| Formula | System | Theory | Remark | Result |
|---|---|---|---|---|
| interstitial O near the interface of SiO2 on Si(001) under 1.5% biaxial compression | 6.0 Å into the amorphous SiO2 from interface 1, bonded to 2 Si at charge 0, bonded to 2 Si at charge -2, Fermi level at the VBM of Si, against O2 molecules | HISS | one site in one model; probably a metastable form; the defect moves or rebonds away from this site; not converged with the cell's size; its depth differs with its charge; not checked against measurements | defect formation energy E_f for q = -2 0.13 eV |
| BOC(CF3)(CHC(CF3)(O)) adsorbed on the Cu(111) surface | - | rev-vdW-DF2 | this method missed its lab check | formation energy with respect to gaseous BH3, H2O, CH4, HF and H2 8.54 eV |
| NH adsorbed on NH-covered Ru(0001) (initial coverage 9.8 per nm²) | 1.02 nm² surface supercell | optB88-vdW//rev-vdW-DF2 | the same calculation in rev-vdW-DF2 missed its lab check on clean surfaces | formation energy relative to NH3(g) and H2(g) 0.33 eV; weakening of adsorption relative to the clean surface (positive if weaker) 1.13 eV |
| N dopant at the O site of amorphous In-Ga-O with cation ratio In:Ga = 1:1 | at an O site with original bond lengths of 1.90 and 1.92 Å (Ga–O) and 2.24 Å (In–O), EF at the CBM, relative to ½N2 and ½O2 | HSE06 | a learned potential made the glass; not checked against measurements, and a related check on crystals missed; one site in one model; may include the glass's own relaxation; includes a lasting rearrangement of the glass | E^f (q = +1) 4.85 eV |
| Cl-precovered Rh(111) (4.0 Cl per nm²) with adsorbed SiH3SiH2 | 1.01 nm² surface supercell | r2SCAN+rVV10//rev-vdW-DF2 | the same calculation in rev-vdW-DF2 missed its lab check on clean surfaces; a bond is so stretched that an adsorbate may be little more than its pieces; an adsorbed state may be short-lived; the slab's lower magnetic state isn't used | formation energy relative to SiH4(g) and H2(g) -4.01 eV |
| cyclo[CH(SiH2)CHCHCHCH] adsorbed on Mo/Si-terminated tetragonal MoSi2(110) | - | r2SCAN+rVV10//rev-vdW-DF2 | the same calculation in rev-vdW-DF2 missed its lab check | formation energy taking SiH4(g), CH4(g) and H2(g) as reference states 4.34 eV |
| F_i in a-Ga-Zn-O (Ga:Zn = 1:2) | fluoride bridging three Zn atoms when the charge is -1, Zn–F bonds 1.98 Å, 2.09 Å and 2.13 Å long, EF at the conduction band bottom, F chemical potential taken from ½F2 | HSE06 (relaxed in HSE06) | a learned potential made the glass; not checked against measurements; one site in one model; includes a lasting rearrangement of the glass | E^f (q = -1) -3.58 eV |
| CHCHCHC adsorbate on Ir(211) | - | r2SCAN+rVV10//rev-vdW-DF2 | the same calculation in rev-vdW-DF2 missed its lab check | formation energy relative to CH4(g) and H2(g) 3.25 eV |
| CH2CHCC on Al/Ir-terminated IrAl(110) | - | r2SCAN+rVV10//rev-vdW-DF2 | the same calculation in rev-vdW-DF2 missed its lab check | formation energy relative to CH4(g) and H2(g) 5.55 eV |
| molecular N2 at an interstitial site in a-In-Ga-O (In:Ga atomic ratio 1:2) | cavity-adjacent position occupied in the 0 charge state by molecular N2, with a 2.62 Å In–N bond and the second N uncoordinated by metal, εF at the CBM, chemical potential taken from N2 gas | DD-PBE0 | a learned potential made the glass; not checked against measurements; without dispersion; one site in one model | E^f (q = 0) 2.07 eV |
| adsorbed SiH3SiH2 on Si-terminated Mo5Si3(110) | - | rev-vdW-DF2 | this method missed its lab check | formation energy relative to SiH4(g) and H2(g) -1.42 eV |
| a Ge vacancy near the interface of SiO2 on Si0.75Ge0.25(001) strained to Si | 0.5 Å into the Si0.75Ge0.25 from interface 1, at a site bonded to 1 Ge + 3 Si, Fermi level at the VBM of Si0.75Ge0.25, against Ge | HISS | one site in one model; includes a wider rearrangement of the stack; not checked against measurements | defect formation energy E_f for q = 0 0.66 eV |